- Pd_5 on α-cristobalite SiO2(101) with 4.9 F/nm², lowest form found, unreacted with the surface: DFT (PBEsol) (remark: the same calculation in r2SCAN+rVV10 missed its lab check; an atom lies within the surface) average adatom–adatom binding energy per atom of the cluster, isolated-adatom reference (positive = attractive) 1.27 eV, reaction energy for cluster(N) → cluster(N−1) + isolated adatom, all adsorbed 1.75 eV
- bare α-Al2O3(1-102), etch step *Al + *OH + HF(g) → *Al-F + H2O(g) (HF turning OH into H2O; once the site has reacted with 1 HF), 1.22 nm² cell: rev-vdW-DF2//r2SCAN+rVV10 (remark: not checked against measurements; a better way to the gas may need less; a lower path may exist) overall activation barrier including desorption (largest uphill energy difference from any state to a later one) 2.97 eV
- H loss from SiH3N(CH3)2* to give SiH2N(CH3)2* and H* on the Si-terminated (10-12) facet of TaSi2 already carrying 7.9 Cl adatoms per nm², 1.53 nm² cell: r2SCAN+rVV10//rev-vdW-DF2 (remark: the same calculation in rev-vdW-DF2 missed its lab check on clean surfaces' barriers; the layer has a lower arrangement that the search missed; the surface itself rearranges; the layer rearranges into a higher form than its reference, and a lower one may exist; may include a further rebuilding of the surface) transition-state energy relative to that on the clean surface, both referenced to the gas phase 1.19 eV
- α-quartz GeO2 (P3121), vacancy of Ge, net spin 1 μB at charge -3 and 0 μB at charge -4: HISS (remark: one charge is never the lowest (negative U); an unsure charge correction; such values missed their lab check) vertical emission energy for radiative electron capture at charge state -3 0.29 eV, E_abs for electron photoemission to the conduction band from q = -4 (vertical) 4.59 eV, vertical emission energy for recombination of a valence band hole with the defect in charge state -4 2.32 eV, vertical photoionization energy for hole emission from charge state -3 6.63 eV
- monoclinic HfO2 (P21/c), Ta on Hf's site next to Zr on Hf's site, charge -1, spin 1, about C1 symmetry, nucleus: Hf with 7 O at 2.06 to 2.24 Å, 4.04 Å from the atom with the most spin: r2SCAN on HSE06 geometries (remark: hardly checked against measurements for such a metal; the isotropic part lacks core polarization) Hf-177 isotropic HFCC 4.01 MHz, ¹⁷⁷Hf dipolar HFC A_dip (A∥ = A_iso + 2A_dip) 0.36 MHz
- breaking of the Si-Ge bond in a cluster model of SiGe, Si(GeH3)(SiH3)(OH)-GeH3, on reaction with HF2⁻ in the aqueous phase, 3 further explicit waters, etchant at 1 mol/L, associative path: LC-ωPBE-D3(BJ)/SMD//B3LYP-D4 (remark: this method missed its lab check) ΔG(separated reactants → reactant complex) at 25 °C 21.9 kJ/mol, free energy of activation from the separated reactants to the first transition state at 25 °C (Si–F bond formation with 2 hydrogen transfers) 64.8 kJ/mol, ΔG of the first intermediate (adduct) vs. separated reactants at 25 °C 50.4 kJ/mol, Gibbs energy of the 2nd intermediate with respect to the infinitely separated reactants at 25 °C (bond ruptured, new group attached to the centre) 68.5 kJ/mol, free energy of the product complex with respect to the isolated reactants at 25 °C -61.3 kJ/mol
- CH3CH2I* → CH3CHI* + H* on Ni(111): rev-vdW-DF2 (remark: this method missed its lab check; the path may rise further; only an estimate, as no saddle converged; a reactant or product has no intact minimum; further bonds break past the saddle) Ea from the adsorbed reactant 0.29 eV, TS energy vs. gas-phase reactant -0.81 eV
- interstitial O near the monoclinic HfO2(001)/amorphous SiO2 interface, 2.2 Å into the monoclinic HfO2 from interface 1, bonded to 2 Hf + 1 O at charge +2, bonded to 2 Hf + 1 Si at charge -2: hybrid DFT (HSE06) (remark: one site in one model; the defect moves or rebonds away from this site; its depth differs with its charge; this method missed its lab check; includes rebonding) vertical charge-transition level from +1 to 0, measured from the m-HfO2 valence-band maximum 4.16 eV, reorganisation energy released in charge state 0 after vertical charge transition from +1 2.24 eV, mass-weighted displacement ΔQ between charge states +1 and 0 20.6 amu^½ Å
- amorphous 2:3:1 indium-gallium-zinc oxide, O atom (bonded to 3 Ga; 2.92 Å from the defect) at interstitial H (charge +1; as a hydroxyl; nearest metals Ga at 2.4 Å, Ga at 2.6 Å, In at 2.7 Å, Ga at 2.8 Å and Ga at 3.0 Å): DFT (r2SCAN) (remark: not checked against measurements; a learned potential made the glass; without the cell's charged background, about 0.2 eV higher per unit of positive charge; with the core hole its sign may differ) initial-state O 1s core-level binding energy shift relative to the O average in the defect-free film -0.01 eV, initial-state O 1s core-level shift (CLS) from the same atom's binding energy in the pristine structure 0.10 eV
- pristine Si0.5Ge0.5(100) with buckled dimers in a p(2×2) arrangement, C atom (bonded to 2 F and C, and to Ge of the surface) of intact adsorbed hexafluorobutadiene, coverage 0.82 per nm²: r2SCAN+rVV10 (remark: one random arrangement of the alloy) d_min(C–F) 1.36 Å, largest bonded C–F distance 1.38 Å, C-C bond distance 1.50 Å, distance from adsorbate C to the bonded surface Ge atom 2.02 Å, perpendicular height above the outermost heavy atom of the adsorbate-free substrate 1.5 Å
- an O vacancy with 2 La in place of 2 Hf beside it near the interface of amorphous HfO2 on monolayer MoS2, 1.1 Å into the amorphous HfO2 from interface 1: r2SCAN+rVV10 (remark: one site in one model; the defect moves or rebonds away from this site; a nearby site is lower; a lower state of another sort isn't counted; includes a wider rearrangement of the stack; the same calculation in HSE06 missed its lab check) (+1/0) charge transition level above the VBM of monolayer MoS2 0.26 eV
- gas-phase silylation reaction CuI + SiH2Cl2 → Cu(SiHCl2) + HI: CCSD(T)//ωB97X-D3(BJ) (remark: not checked against measurements; the saddle lies below the separated products; its basis overbinds saddles with such heavy atoms, so the barrier is probably too low) ΔH‡(298 K) relative to separated reactants on the singlet surface 65.1 kJ/mol
- isolated Zn adatom on the bare TaC(100) surface, unreacted with the surface: r2SCAN+rVV10 (remark: this method missed its lab check) atomic binding energy to the surface, referenced to the atom in vacuum (positive if bound) 0.70 eV
- Ge(111) with a single hydrogen atom chemisorbed on each first-layer germanium atom, etch step (*Ge)GeH2F + H2O(g) → *GeH + GeH2F(OH)(g) (H2O breaking the last Ge-Ge back bond), 1.25 nm² cell: HSE06-D3(BJ)//r2SCAN+rVV10 (remark: r2SCAN+rVV10 missed its lab check on barriers) ΔE‡ relative to the adsorbed reactants 1.61 eV, ETS (relative to separated reactants) 1.32 eV, E(TS) − E(adsorbed products) 1.14 eV, overall activation barrier including desorption (largest uphill energy difference from any state to a later one) 1.61 eV
- interstitial O at the metastable form of the coincidence interface of NiAl(110) with N-terminated wurtzite AlN(000-1), most stable site, one solute atom per 0.93 nm², matched at 8:11 surface cells, rotated by 12.4°, AlN strained by 3.7% and -2.7%: DFT (r2SCAN) (remark: an idealized interface, with no sites tried inside the AlN; the clean interface may be only metastable) oxygen solute atomic volume from Voronoi analysis 11.8 Å3
- gas-phase DEA to Nb(iPr)Cl4 giving NbCl4⁻ + the isopropyl radical: B2GP-PLYP-D3(BJ)//ωB97X-D3(BJ) (remark: not checked against measurements) 0 K thermochemical threshold energy -0.93 eV
- V_O plus 2 N replacing 2 neighboring O, near the a-SiO2/a-InGaZnO4 heterointerface, 1.6 Å into the amorphous SiO2 from interface 1: DFT (r2SCAN) (remark: one site in one model; shallow levels aren't counted; includes a wider rearrangement of the stack) stable charge state at the VBM of amorphous InGaZnO4 4 e, stable charge state at the CBM of amorphous InGaZnO4 0.00 e
- fluorinated monoclinic ZrO2(-111), with 18.0 F per nm², ligand transfer F* + Zn(C2H5)2 → C2H5* + ZnF(C2H5), which hands C2H5 to a top Zr atom (originally bonded to 5 F and 3 O), 1.33 nm² cell: RPBE//r2SCAN+rVV10 (remark: r2SCAN+rVV10 missed its lab check on barriers; the starting site has a lower form; the surface is metastable, as it has a lower form) intrinsic barrier from the adsorbed state 1.24 eV, ETS relative to the separated reactants 1.77 eV, reverse reaction barrier with the products still adsorbed 0.22 eV, maximum energy climb along the path through desorption, from any state to a later one 1.77 eV
- diffusion of the Si vacancy along the (112)[1-10] symmetric tilt grain boundary in C11b MoSi2: DFT (r2SCAN) (remark: not checked against measurements) energy of the defect at the boundary minus that of the same defect in bulk MoSi2 -1.46 eV
- Sc/F co-doped BaZrO3 perovskite (1 Sc replacing Zr and 1 F replacing O per 8 f.u.), lowest arrangement found, stress-free, space group Pm, pseudocubic axes a ≤ b ≤ c, single domain at 0 K and fixed strain: DFT-LDA (remark: not checked against measurements; the cell is polar, so this may be a frozen ferroelectric's response) large-signal permittivity along b over ±1 MV/cm 45.6, b-axis induced polarization at E = 1 MV/cm (stiffer bias polarity) 3.94 μC/cm2, stored energy density at 1 MV/cm along the b axis for the stiffer field polarity 1.96 J/cm³, P_ind along b at 1 MV/cm (softer field polarity) 3.96 μC/cm2, volumetric capacitive energy density at 1 MV cm⁻¹ along b, for the field sign giving the larger induced polarization 1.97 J/cm³
- α-SnO (P4/nmm), F on O's site next to In on Sn's site, charge 0, atom: In with 3 O at 2.30 to 2.44 Å and 1 F at 2.51 Å, part of the defect: DFT (r2SCAN) net Bader charge on In in the ground state 0.81 e
- transition state in the aqueous oxidation of the Si-H bond of SiH-H on an edge of a ten-atom cage cut from silicon and capped with H, as on a (100) face (a cluster model of silicon) by H2O2 with HCl, 3 further explicit waters, etchant at 1 mol/L, its parts already together, one-step oxidation; at this point: Si-O forms, H-O forms, Si-H breaks, O-O breaks and H transfer: B3LYP-D4/C-PCM distance between the central Si and the leaving H 1.575 Å, absolute value of the imaginary frequency 797 cm-1, interatomic distance r(Si-O) for the developing bond 2.952 Å, forming bond–leaving group bond angle 9 deg
- bare β-Ga2O3(010), intact adsorbed hexafluoroacetylacetone (enol), coverage 0.73 per nm²: r2SCAN on r2SCAN+rVV10 geometries (remark: the surface is metastable, as it has a lower form; at best metastable, as a reacted form is lower; a bond of the surface opens) adsorbate-induced VL shift vs. the surface before adsorption -0.20 eV
- Al3Ru2 (I4/mmm, no. 139), C at a vacancy trap on the Al sublattice, the lowest of the inequivalent Al sites: r2SCAN+rVV10 on rescaled r2SCAN geometries (remark: not checked against measurements) common logarithm of the vacancy content per matrix atom that puts half of the C in C–vacancy complexes at 100 °C -32.1, common logarithm of the vacancy content per matrix atom that puts half of the C in C–vacancy complexes at 400 °C -18.0, common logarithm of the vacancy content per matrix atom that puts half of the C in C–vacancy complexes at 800 °C -11.5